1. bare Cu(111) slab, reaction RuCpEt(CO)2 → Ru(C5H5)Et(CO)* + CO* (RuCpEt(CO)2 = dicarbonyl(cyclopentadienyl)(ethyl)ruthenium), 0.88 nm² periodic slab model: optB88-vdW//r²SCAN+rVV10 (remark: r2SCAN+rVV10 missed its lab check on barriers) activation barrier (from the adsorbed state) 0.57 eV, transition-state energy (relative to the separated reactants) -0.23 eV